According to DFT (LDA), Ba2Sr2Bi2O (I4/mmm, #139) (remark: doubtful: it includes the strain energy of another functional's geometry) has a ΔH_mix relative to Ba4Bi2O (I4/mmm) and Sr4Bi2O (I4/mmm) of 84.45 meV per atom.